DFT results

* Al2CTe (Pna2_1): HSEsol net magnetic moment 0.00 μB per atom
* platinum vanadium oxide (Pt2VO6) (P2/m): r²SCAN+U net magnetic moment 0.00 μB per atom
* sodium thallium telluride (NaTlTe2) (I-42d): r²SCAN+rVV10 net magnetic moment 0.00 μB per atom
* Zn5BeSe4Br4 (P222): HSE06 net magnetic moment 0.00 μB per atom
* Sc-Mn-Pt compound ScMnPt2 (P4/mmm): r2SCAN net magnetic moment 0.00 μB per atom
* Sn3Ge5Si2O20 (Cmm2): HSEsol net magnetic moment 0.00 μB per atom
* Li2MgSi4Se2S2 (P-3m1): r²SCAN+rVV10 net magnetic moment 0.00 μB per atom
* Mn2HF3 (C222): r²SCAN+U net magnetic moment 0.00 μB per atom
* magnesium copper aluminum germanide (Mg2Cu3Al8Ge2) (I4/mmm): r2SCAN net magnetic moment 0.00 μB per atom
* Be16BC7 (Fm-3m): r2SCAN net magnetic moment 0.00 μB per atom
* calcium zinc carbide (Ca2ZnC6) (P-3m1): r²SCAN+rVV10 net magnetic moment 0.00 μB per atom
* KCu3AuTe2 (P4/nmm): r2SCAN net magnetic moment 0.00 μB per atom
* Y-In-Sn compound YInSn2 (P4/mmm): PBEsol net magnetic moment 0.00 μB per atom
* BiAsTe3 (R3m): r²SCAN+rVV10 net magnetic moment 0.00 μB per atom
* scandium titanium carbide (Sc2TiC3) (P-3m1): r2SCAN net magnetic moment 0.00 μB per atom
* sodium selenide (Na3Se4) (C2): vdW-DF-cx net magnetic moment 0.00 μB per atom
* rhenium osmium boride (ReOsB4) (Pmm2): r2SCAN net magnetic moment 0.00 μB per atom
* CuTcO4 (P3121): r²SCAN+U net magnetic moment 0.00 μB per atom
* bismuth telluride (BiTe) (R-3m): r²SCAN+rVV10 net magnetic moment 0.00 μB per atom
* Ti-W-Al compound Ti2W3Al (R-3m): r2SCAN net magnetic moment 0.11 μB per atom
* MgHgSe2 (I-42d): r2SCAN net magnetic moment 0.00 μB per atom
* palladium silver hydride (Pd4Ag3H3) (R-3m): r²SCAN+rVV10 net magnetic moment 0.00 μB per atom
* monoclinic CuNb2O6: r²SCAN+U net magnetic moment 0.00 μB per atom
* Ti2VB4C (R-3m): r2SCAN net magnetic moment 0.00 μB per atom